First-principles data

DFT (LDA) gives Ga2Al2AsSb3 (R3m) (remark: without LO-TO splitting) a highest optical phonon frequency at Γ of 339 cm-1.
PBE+D3(BJ) predicts that ZrTe2 (P-3m1) (+1% biaxial strain parallel to (0001)) has a cell volume per atom of 28.5 Å^3/atom.